First-principles data

Crystal, Space group, Case, Functional, Result
SnTi4C2P, P-6m2, "Ta_Ti (site 2 of 2), 1 in 16", DFT-r2SCAN, energy of substitution 0.5 eV
Mn2CuAs2O8, P-1, -, DFT-r2SCAN, a 5.093 Å; cell parameter along the b axis 5.446 Å; c 6.803 Å; ρ_calc 4.559 g/cm³; mean distance to the closest neighbouring atom 1.763 Å; minimum interatomic distance 1.667 Å